Task: estimate the GFN1-xTB (tight binding) result for a sheet of niobium diselenide (NbSe2) (+0.5% equibiaxial in-plane strain) (remark: without LO-TO splitting).
Answer: highest zone-center phonon frequency 262 cm-1

Q: What does PET-OMat-S (machine-learned potential) give for YAl3N4 (space group Pmmm)?
A: The formation energy is -1.14 eV/atom.

Q: What does DFT-PBEsol give for cubic ordered Mo0.875W0.125 (space group No. 229) (-2% [001] uniaxial strain)?
A: The volume is 15.2 Å³/atom.

Q: What does DFT-PBE give for monoclinic ordered PtGe0.375Si0.625 (space group No. 6)?
A: The formation energy is -0.59 eV/atom.

Q: What does MACE-MPA-0 (machine-learned potential) give for tetragonal ZnAl2SiO6 (space group No. 87)?
A: The volume is 10.6 Å³/atom.

Q: What does DFT-r2SCAN give for wolframite-type scandium tantalate (+3% [001] uniaxial strain)?
A: The energy relative to the unstrained cell is 7.342 meV/atom and the uniaxial stress, positive in tension is 6.986 GPa.

Task: estimate the DFT-PBE result for rhombohedral LaYAlGaO6 (space group No. 146).
Answer: lowest optical phonon at the zone centre (negative if imaginary) 103.8 cm⁻¹

Q: What does revPBE give for tetragonal vanadium dioxide (VO2) (space group No. 139)?
A: The theoretical band gap is 0.00 eV.
Measurements on VO2 (monoclinic M) find a band gap of 0.7 eV (approximate, insulating low-temperature phase).

Q: What does DFT-PBE give for orthorhombic PtCu2 (space group No. 58) (at the lattice parameters of PtGe2)?
A: The density of states within about 0.4 eV of the Fermi level is 0.655 states/eV per atom.

Q: What does DFT-PBEsol give for rhombohedral ordered Ge0.125Si0.875 (space group No. 146) (under +1.12% shear between [1-100] and [0001])?
A: The mean distance to the nearest neighbour is 2.353 Å, the shortest distance from Ge to its first shell of neighbours is 2.405 Å and the longest distance from Ge to its first shell of neighbours is 2.427 Å.

Q: What does HSE06@PBE give for orthorhombic ordered Hf0.25Zr0.75O2 (space group No. 38) (ε_biax = -1% in the (010) plane)?
A: The theoretical band gap is 6.12 eV.

Task: estimate the DFT-r2SCAN result for rhombohedral LaLuAl2O6 (space group No. 155) (ε_biax = +2.4% in the (0001) plane, all other strains zero).
Answer: hole mass (harmonic mean over directions) 0.953 m_e and mean in-plane stress, positive in tension 11.81 GPa

Task: estimate the DFT-PBEsol result for tetragonal ordered GaP0.5As0.25Sb0.25 (space group No. 82) (ε_biax = +1.6% in the (110) plane).
Answer: volume 23.1 Å³/atom

Q: What does PBE+D3(BJ) give for monoclinic aluminum chloride (AlCl3) (space group No. 12) (ε_biax = -1% in the (001) plane)?
A: The longest distance from Cl to its first shell of neighbours is 2.323 Å and the strain normal to the (001) plane is 0.265 %.

Q: What does HSE06@PBE give for K4SnO4 (space group P-1) (-1.5% biaxial strain in the (001) plane)?
A: The theoretical band gap is 4.12 eV.

Q: What does DFT-PBEsol give for Ge2STe (space group Cm) (-3% biaxial strain in the (100) plane, other dimensions held)?
A: The energy relative to the unstrained cell is 18.10 meV/atom and the mean in-plane stress, positive in tension is -4.533 GPa.